DFT results

According to r²SCAN+rVV10 shifted to the HSE06 gap, NaNpBr4 (Imma) has a refractive index along the a axis at 589 nm of 1.77, a refractive index n along [010] at λ = 589 nm of 1.90 and a refractive index along the c axis at 589 nm of 1.84. At the r2SCAN meta-GGA level, PdMg₂Si₂ (P4/mbm) shows a ρλ along the worst axis of 21.8 ×10⁻¹⁶ Ω m². At the r2SCAN meta-GGA level, Au₃Li₄F₁₂ (Im3̄) shows a μ_Au of 0.18 μ_B and a μ_F of 0.03 μ_B. According to r2SCAN meta-GGA, Pd₃Rh₂La (Cmmm) has an intensity reflection coefficient at 450 nm of 57 %, an intensity reflection coefficient at 550 nm of 62 %, an intensity reflection coefficient at 633 nm of 63 % and an intensity reflection coefficient at 650 nm of 64 %.